First-principles data

Calculations on the reaction SiF2* → SiF* + F* on Mo(110) precovered with 10.7 O per nm² (1.12 nm² cell) with rev-vdW-DF2 (remark: this method missed its lab check on clean surfaces' barriers; the layer has a lower arrangement that the search missed; the layer rearranges into a higher form than its reference, and a lower one may exist) yield an E_a of the reverse step, with the products adsorbed apart as the reference of 1.09 eV and a change in apparent activation energy relative to the clean surface, both measured from the gas phase of 1.12 eV.